Computed values

gaseous IrI4⁻ (triplet, anion of: iridium tetraiodide) was studied in ωB97X-D3(BJ) (remark: a ground state's spin is unsure), where its center-to-ligand Ir-I separation equals 2.564 Å, its θ_min(I–Ir–I) equals 93 ° and its largest iodine–iridium–iodine bond angle equals 152 °.